{"formula": "SnGe2(11-20) slab", "sg": "No. 156", "case": "6.3 Å film, hydrogen-capped", "xc": "DFT (PBEsol)", "surface energy referenced to the bulk and molecular H2 [J/m2]": 0.354}
{"formula": "GeSi3", "sg": "P2/m", "case": "(100) surface, 6.4 Å film, hydrogen-capped", "xc": "PET-OMAD-S (machine-learned potential)", "surface energy referenced to the bulk and molecular H2 [J/m2]": 0.181}
{"formula": "Si3Ge2Sn(11-20) slab", "sg": "No. 156", "case": "6.0 Å film, hydrogen-capped", "xc": "PET-OMat-S (machine-learned potential)", "surface energy referenced to the bulk and molecular H2 [J/m2]": 0.079}
{"formula": "alpha-Sn", "sg": "Fd-3m", "case": "(111) surface, 11.3 Å film, hydrogen-capped", "xc": "DFT (PBEsol)", "surface energy referenced to the bulk and molecular H2 [J/m2]": 0.387}
{"formula": "SiGe(11-20) slab", "sg": "No. 166", "case": "5.9 Å film, hydrogen-capped", "xc": "DFT-LDA", "remark": "doubtful: it includes the strain energy of another functional's geometry", "surface energy referenced to the bulk and molecular H2 [J/m2]": 0.188}
{"formula": "SnGe(10-10) slab", "sg": "No. 186", "case": "3.7 Å film, hydrogen-capped", "xc": "PBE+D3", "surface energy referenced to the bulk and molecular H2 [J/m2]": 0.417}
{"formula": "SnSi2(101) slab", "sg": "No. 141", "case": "8.0 Å film, hydrogen-capped", "xc": "AM05", "remark": "doubtful: it includes the strain energy of another functional's geometry", "surface energy referenced to the bulk and molecular H2 [J/m2]": 0.138}
{"formula": "diamond-cubic Ge", "sg": "Fd-3m", "case": "(001) surface, 8.5 Å film, hydrogen-capped", "xc": "DFT (PBEsol)", "surface energy referenced to the bulk and molecular H2 [J/m2]": 0.600}
{"formula": "Si3GeSn2", "sg": "Imm2", "case": "(100) surface, 8.2 Å film, hydrogen-capped", "xc": "revPBE", "remark": "doubtful: it includes the strain energy of another functional's geometry", "surface energy referenced to the bulk and molecular H2 [J/m2]": 0.236}
{"formula": "SnGeSi4(010) slab", "sg": "No. 44", "case": "6.1 Å film, hydrogen-capped", "xc": "PW91", "remark": "doubtful: it includes the strain energy of another functional's geometry", "surface energy referenced to the bulk and molecular H2 [J/m2]": 0.075}
{"formula": "R8 Si(11-20) slab", "case": "11.7 Å film, hydrogen-capped", "xc": "DFT-LDA", "remark": "doubtful: it includes the strain energy of another functional's geometry", "surface energy referenced to the bulk and molecular H2 [J/m2]": -0.026}
{"formula": "C(110) slab", "sg": "No. 227", "case": "5.1 Å film, hydrogen-capped", "xc": "DFT (PBE)", "surface energy referenced to the bulk and molecular H2 [J/m2]": -0.805}
{"formula": "Si2GeSn(11-20) slab", "sg": "No. 160", "case": "4.1 Å film, hydrogen-capped", "xc": "PET-OMat-S (machine-learned potential)", "surface energy referenced to the bulk and molecular H2 [J/m2]": 0.096}
{"formula": "Sn2SiGe3(010) slab", "sg": "No. 8", "case": "6.3 Å film, hydrogen-capped", "xc": "PET-OMat-S (machine-learned potential)", "surface energy referenced to the bulk and molecular H2 [J/m2]": 0.255}
{"formula": "Si5C", "sg": "I-4m2", "case": "(100) surface, 3.6 Å film, hydrogen-capped", "xc": "MACE-MPA-0 (machine-learned potential)", "surface energy referenced to the bulk and molecular H2 [J/m2]": -0.310}
{"formula": "SnSiGe2", "sg": "P3m1", "case": "(11-20) surface, 4.1 Å film, hydrogen-capped", "xc": "r2SCAN meta-GGA", "remark": "doubtful: it includes the strain energy of another functional's geometry", "surface energy referenced to the bulk and molecular H2 [J/m2]": 0.280}
{"formula": "GeSi2", "sg": "P3m1", "case": "(11-20) surface, 3.9 Å film, hydrogen-capped", "xc": "DFT-LDA", "remark": "doubtful: it includes the strain energy of another functional's geometry", "surface energy referenced to the bulk and molecular H2 [J/m2]": 0.138}
{"formula": "Sn2GeSi(11-20) slab", "sg": "No. 160", "case": "6.4 Å film, hydrogen-capped", "xc": "DFT (PBEsol)", "surface energy referenced to the bulk and molecular H2 [J/m2]": 0.361}
{"formula": "Si3CGe2(100) slab", "sg": "No. 119", "case": "5.5 Å film, hydrogen-capped", "xc": "DFT (PBEsol)", "surface energy referenced to the bulk and molecular H2 [J/m2]": -0.147}
{"formula": "zinc-blende SiC(110) slab", "case": "9.3 Å film, hydrogen-capped", "xc": "r2SCAN meta-GGA", "remark": "doubtful: it includes the strain energy of another functional's geometry", "surface energy referenced to the bulk and molecular H2 [J/m2]": -0.030}
{"formula": "SiSn(010) slab", "sg": "No. 8", "case": "8.4 Å film, hydrogen-capped", "xc": "r2SCAN meta-GGA", "surface energy referenced to the bulk and molecular H2 [J/m2]": 0.211}
{"formula": "GeSi5", "sg": "Imm2", "case": "(010) surface, 11.7 Å film, hydrogen-capped", "xc": "PET-MAD-S 1.6 (machine-learned potential)", "surface energy referenced to the bulk and molecular H2 [J/m2]": 0.241}
{"formula": "Ge3Si(11-20) slab", "sg": "No. 156", "case": "6.0 Å film, hydrogen-capped", "xc": "DFT (PBE)", "surface energy referenced to the bulk and molecular H2 [J/m2]": 0.286}
{"formula": "SnC", "sg": "P63mc", "case": "(10-10) surface, 9.2 Å film, hydrogen-capped", "xc": "SevenNet-0 (machine-learned potential)", "surface energy referenced to the bulk and molecular H2 [J/m2]": -0.077}
{"formula": "SnSi3(11-20) slab", "sg": "No. 156", "case": "6.0 Å film, hydrogen-capped", "xc": "r2SCAN meta-GGA", "surface energy referenced to the bulk and molecular H2 [J/m2]": 0.121}
{"formula": "SnGe5(010) slab", "sg": "No. 44", "case": "18.5 Å film, hydrogen-capped", "xc": "r2SCAN meta-GGA", "remark": "doubtful: it includes the strain energy of another functional's geometry", "surface energy referenced to the bulk and molecular H2 [J/m2]": 0.379}